monoclinic Cu₂HgSiTe₃Se [Cm, No. 8], (010) slab, CuTe termination above HgSiTeSe, from the bulk band edges by r2SCAN+rVV10 -> ionization energy 5.06 eV
β-molybdenum trioxide, (102) slab, O termination above MoO, from the bulk band edges by r2SCAN meta-GGA -> ionization energy 8.50 eV; vs observed: MoO3 (Pnma): ionisation energy = 9.5 eV
cubic strontium zirconate, (210) slab, a half layer of SrO termination above ZrO₂, from the bulk band edges by HSE06 hybrid DFT -> ionization energy 5.37 eV
triclinic NaPTeO₅ [P-1, No. 2], (100) slab, TeO₂ termination above O, from the bulk band edges by HSE06 hybrid DFT -> ionization energy 6.99 eV
monoclinic Cu₂In₂Se₃S [C2, No. 5], (001) slab, Se termination above In, from the bulk band edges by r2SCAN meta-GGA -> ionization energy 5.14 eV
orthorhombic Sr₅Zr₃F₂₂ [P2₁2₁2, No. 18], (001) slab, Sr termination above Sr and 2 F, from the bulk band edges by r2SCAN meta-GGA -> ionization energy 8.16 eV
tetragonal LaBi₂O₄I [P4/mmm, No. 123], (102) slab, O termination above O and LaBi₂I, from the bulk band edges by HSE06 hybrid DFT -> ionization energy 6.02 eV
tetragonal double perovskite Sr₂CdWO₆ [I4/m, No. 87], (001) slab, CdWO₄ termination above O, from the bulk band edges by HSE06 hybrid DFT -> ionization energy 6.59 eV
orthorhombic C₄H₆MnO₆ [P2₁2₁2₁, No. 19], (010) slab, H termination above HO, O, H (out of C₂H), a half layer of H, 2 C (out of C₂H) and O, from the bulk band edges by HSE06 hybrid DFT -> ionization energy 7.17 eV
RbMnCl3·2H2O [P-1], (021) surface, ending in Cl0.5H (out of ClH) over half a plane of RbMnClH2O2, 0.5 Cl (out of ClH) and ClH, from the bulk band edges by r2SCAN+U -> ionization energy 6.29 eV
monoclinic ordered Hg₀.₅Zn₀.₅S [Cm, No. 8], (30-1) slab, Hg₂Zn₂S₃ termination above S, from the bulk band edges by r2SCAN meta-GGA -> ionization energy 6.04 eV
pyrite platinum pernitride, (110) slab, N termination above Pt (out of Pt₂N₂) and N, from the bulk band edges by r2SCAN meta-GGA -> ionization energy 5.32 eV